Crystal & Symmetry & System & Functional & Result \\
\hline
CsKRb$_2$Li$_4$Te$_4$ & I4mm & +1.5% biaxial strain in the (001) plane, other dimensions held & mBJ & calculated bandgap 3.63 eV \\
Eu$_2$SeTe & Pmmn & - & r2SCAN & volume 31.6 Å3/atom \\